Sc$_{4}$TiC$_{4}$ in I4/m; DFT-r2SCAN; D(E) averaged from about 0.2 eV below to about 0.2 eV above E$_{F}$: 0.614 states/eV per atom
SiGe in R$\bar{3}$m, +1% biaxial strain in the (11-20) plane; DFT-HSE06; theoretical E$_{g}$: 0.83 eV; vs experiment: Si0.5Ge0.5 (alloy, amorphous): optical gap = 1.43 eV (film, hydrogenated a-Si,Ge:H, about 50 at.% Ge, magnetron sputtered, Tauc plot)